Computed values

We ran r2SCAN on Nd2Cu2O5 (Pbam) and found that its vibrational free energy (50 K) is 54 meV/atom, its vibrational free energy (100 K) is 52 meV/atom, its vibrational free energy (200 K) is 40 meV/atom, its vibrational free energy (298 K) is 20 meV/atom, its vibrational free energy (600 K) is -81 meV/atom and its vibrational free energy (1000 K) is -271 meV/atom.
We ran r2SCAN on Ti2RuPdSb2 (I-42d, no. 122) (remark: signs depend on the cell's orientation) and found that its ions' part of the Pockels coefficient (r63) is 1.40 pm/V and its ions' part of the Pockels coefficient (r41) is 1.04 pm/V.